Calculated properties

Compound, Symmetry, Method, Result
BaZnOTe, #186, r²SCAN, calculated VBM–CBM gap 2.52 eV
HfPt2O6, #162, MACE-MPA-0+D3(BJ) (machine-learned potential), "elastic stiffness c44 104.4 GPa; ν (Hill average) 0.335; speed of sound (longitudinal, polycrystalline) 5.310 km s⁻¹; S-wave velocity of the polycrystalline material 2.644 km s⁻¹; elastic Debye temperature θ_D 390.6 K"